Simulation summary

## Ta<sub>2</sub>NbW<sub>5</sub> in I4/mmm, tetragonal
rev-vdW-DF2 results
remark: doubtful: it includes the strain energy of another functional's geometry
formation energy from the elements: -0.09 eV per atom

## Mg6InBi5 in P-1, (010) surface, 13.1 Å film
PET-MAD-S 1.6 (machine-learned potential) results
specific surface energy: 0.39 J m-2

## (100) Nb<sub>6</sub>WRh surface in I4/mmm, tetragonal, 11.4 Å film
EV93 results
DOS within ~0.2 eV of E<sub>F</sub>: 1.024 states/eV per atom

## (10-10) AgF surface in P6<sub>3</sub>/mmc, hexagonal, 5.3 Å film
HSE06 results
remark: doubtful: the cell's symmetry or starting geometry may have kept it from a lower structure
calculated band gap: 1.37 eV
experiment: bulk AgF (phase not stated): band gap = 2.8 eV (single crystal, indirect)

## PbCdSn<sub>2</sub>S<sub>4</sub> in C2/m, monoclinic
MS-PBEl results
effective mass of electrons: 0.29 m0

## La2Ru3RhGe4 in P-4m2, neutral La-on-Ru antisite (site 1 of 3), 30-atom cell, from the pure elements
PET-OMat-S (machine-learned potential) results
defect formation enthalpy ΔH<sub>f</sub>: 2.50 eV

## ScZr4In in C2/m, Nb substituting for Sc, 1 in 6
r2SCAN results
substitutional energy: 0.68 eV

## PtCoO<sub>2</sub> in R-3m, rhombohedral, Nb atom occupying a Co lattice site (Nb<sub>Co</sub>), 1 in 7
PBEsol results
remark: doubtful
DOS within ~0.4 eV of E<sub>F</sub>: 0.469 states/eV per atom
spin polarization near the Fermi level: 19.01 %
net μ<sub>spin</sub> per cell: 1.799 μB